NpH2 (Fm-3m) by GGA-PBEsol (remark: not the ground state) => atomic volume 11.4 Å³ per atom
GeSiC (I-4m2, #119) by GGA-PBEsol => atomic volume 13.8 Å³ per atom
Li2CdSiTe3Se (Cm, #8) by GGA-PBEsol => atomic volume 27.9 Å³ per atom
TaW2Mo2 intermetallic (R-3m, #166) by PET-OMAD-S (machine-learned potential) => atomic volume 15.9 Å³ per atom